Calculated properties

Calculations on La incorporated on the Hf sublattice adjacent to Ta incorporated on the Hf sublattice (La_{Hf}–Ta_{Hf}) in ferroelectric orthorhombic hafnia (charge -3, spin 1/2, about C1 symmetry, nucleus: Hf with 7 O at 2.07 to 2.50 Å, 3.05 Å from the atom with the most spin) with PBEsol on HSE06 geometries (remark: hardly checked against measurements for such a metal; the electron may be partly the host's own; the isotropic part lacks core polarization) yield a Hf-177 isotropic HFCC of 36.8 MHz and a dipolar ¹⁷⁷Hf hyperfine coupling constant T (A∥ = a_iso + 2T) of 4.83 MHz.